Simulation summary

## NbMoPt14 (P4/mmm), neutral Pt vacancy (V_Pt) (site 1 of 5), 32 atoms per supercell
r2SCAN results
mean density of states in a window of roughly ±0.4 eV centred on EF: 0.904 states/eV per atom

## Nb5TiC6 (C2/m)
PBEsol results
mean density of states in a window of roughly ±0.4 eV centred on EF: 0.335 states/eV per atom